r²SCAN predicts that an O atom (neighbours Ga at 1.86 Å (which has 4 O), Zn at 2.00 Å (3 O), Zn at 2.06 Å (4 O), In at 2.32 Å (6 O)) in low-density non-crystalline InGaZnO4 (mass density 4.75 g/cm³) (defect-free, quenched sample 8) (remark: not checked against measurements; a learned potential made the glass) has an initial-state O 1s binding energy relative to the average for oxygen in the defect-free film of -0.14 eV.